Computed values

[r²SCAN+rVV10] Re2OsGeAs6 in I4/mmm, (112) surface: work function = 4.95 eV